{"formula": "wurtzite aluminum nitride", "sg": "P6₃mc", "case": "neutral vacant aluminum site, 36-atom cell, Al-rich", "xc": "PBE", "remark": "doubtful: it includes the strain energy of another functional's geometry", "defect formation energy [eV]": 9.11}
{"formula": "LiGe₂N₃(110)", "sg": "Cmc2₁", "case": "9.6 Å film", "xc": "r2SCAN", "valence band maximum below the vacuum level [eV]": 5.86}
{"formula": "ordered Sc₀.₅Al₀.₅N(10-10)", "sg": "R-3m", "case": "4.4 Å film", "xc": "PBEsol", "EA [eV]": 3.35}
{"formula": "ordered Hf₀.₆Zr₀.₄N", "sg": "C2/m", "case": "neutral vacant nitrogen site (next to 5 Hf and 1 Zr), 30-atom cell", "xc": "PBE", "mean radial shift ⟨Δr⟩ of the defect's first neighbours (negative if inward) [angstrom]": 0.041, "maximum host-atom displacement [angstrom]": 0.054}
{"formula": "TiGeO₄(010)", "sg": "Cmmm", "case": "6.4 Å film", "xc": "PBEsol", "surface energy [J m⁻²]": 0.76}
{"formula": "CdCl2-type nickel chloride", "xc": "PBE+D2", "maximum local spin moment [μB]": 1.469, "measured": "ordered moment 2.11 μB (CdCl2 type, for Ni)"}
{"formula": "InAu(110)", "sg": "P4/mmm", "case": "7.8 Å film", "xc": "WC", "remark": "doubtful", "average DOS within approximately ±0.2 eV of the Fermi level [states/eV per atom]": 0.312}
{"formula": "Sc", "sg": "Fm-3m", "case": "(111) surface, 8.1 Å film", "xc": "PBE", "average DOS within approximately ±0.2 eV of the Fermi level [states/eV per atom]": 2.353}